First-principles data

monoclinic HfZr2SnS8 (hafnium zirconium tin sulfide) (No. 8), nanosheet, thickness 1 layer by PBE+D3(BJ) => cleavage energy 0.37 J/m²
rhombohedral Au-Ag-In compound AuAg3In (No. 160), Hg incorporated on the Au sublattice (HgAu), biaxial ε_∥ = +1.5% on (0001), 14.3% Hg by DFT-PBEsol => lattice constant a 3.024 Å, lattice constant c 34.44 Å, mean distance from the doped site to its 12 nearest neighbours 2.964 Å, change in volume per atom 0.132 %
cubic diamond (C), (111) face, 4.1 Å film with H-terminated surfaces by DFT-HSE06 => theoretical smallest direct gap 3.854 eV [experiment: bulk C (diamond, Fd-3m): smallest direct gap 7.4 eV (single crystal, 300 K, type IIa, optical)]
trigonal TaTi3N4 (tantalum titanium nitride) (No. 164), neutral Ta on the Ti site (TaTi) (site 1 of 2), supercell of 32 atoms by optB88-vdW => density of states within about 0.4 eV of the Fermi level 0.586 states/eV per atom
hexagonal Sc2TaNbN4 (scandium tantalum niobium nitride) (No. 187), (11-20) face, 6.2-Å-thick slab by PET-MAD-S 1.6 (machine-learned potential) => surface energy 3.03 J/m²
Cd3F2Br2Cl2 (Fmmm) by optB88-vdW => mean electron mass 0.30 electron masses
PdSe2 (Pa-3), Au substituting for Pd, 1 in 8 by optB88-vdW (remark: doubtful: it includes the strain energy of another functional's geometry) => substitution energy 1.06 eV
orthorhombic RuB2, P incorporated on the B sublattice (PB), 1-in-16 replacement by DFT-PBEsol => lattice constant a 2.892 Å, lattice constant b 4.701 Å, lattice constant c 4.049 Å, mean distance from the doped site to its 3 nearest neighbours 2.034 Å, change in volume per atom 3.674 %
α-MoGe2, (001) face, 4.3-Å-thick slab by PET-MAD-S 1.6 (machine-learned potential) => surface energy 2.33 J/m²
GeSb2Se2Te2 (R-3m), Br substituting for Se, 1 in 8 by DFT-PBEsol => lattice constant a 4.088 Å, lattice constant c 38.79 Å, mean distance from the doped site to its 6 nearest neighbours 3.140 Å, change in volume per atom 1.661 %
AgCu4Al5 (Cm), (010) surface, 4.1 Å film by DFT-r2SCAN (remark: doubtful: it includes the strain energy of another functional's geometry) => surface energy 1.28 J/m²
Pb2Si3Ge5 (I-4m2) by DFT-PBE => density of states within about 0.4 eV of the Fermi level 0.106 states/eV per atom
monoclinic Ge8S2Se3Te3 (No. 6), neutral vacancy on the Ge sublattice (VGe) (site 5 of 8), supercell of 32 atoms by rVV10 => mean outward shift of the defect site's first shell of neighbours 0.386 Å, largest shift of a host atom 1.117 Å
trigonal In2GaAl3N6 (indium gallium aluminum nitride) (No. 157) by DFT-HSE06 => theoretical band gap 2.59 eV
orthorhombic CdHg3Te4 (cadmium mercury telluride) (No. 25), Al incorporated on the Hg sublattice (AlHg) (site 1 of 4), 1-in-12 replacement by DFT-r2SCAN => lattice constant a 4.631 Å, lattice constant b 18.82 Å, lattice constant c 6.509 Å, mean distance from the doped site to its 4 nearest neighbours 2.665 Å, change in volume per atom -0.235 %
orthorhombic Na2MgCl4 (sodium magnesium chloride) (No. 55), (100) face, 10.3-Å-thick slab by PBEsol+D3 (remark: doubtful: it includes the strain energy of another functional's geometry) => surface energy 0.57 J/m²